NiPd2Te2 (Ibam), r2SCAN structure, axes c < a < b
functional: r2SCAN + SOC + Boltzmann transport with a constant mean free path
remark: not checked against measurements
orbital contribution to the transverse MR ratio (3-axis avg., B·λ = 100 T·nm): 3.8 %
orbital contribution to the transverse MR ratio (3-axis avg., B·λ = 1000 T·nm): 73 %
orbital Δρ/ρ (B ∥ I, three-axis average, Bℓ = 100 T nm): 1.4 %
orbital Δρ/ρ (B ∥ I, three-axis average, Bℓ = 1000 T nm): 26 %